Calculated properties

With r2SCAN meta-GGA, we obtain for MnFeCo [No. 11] an E$_{form}$ of -0.02 eV per atom.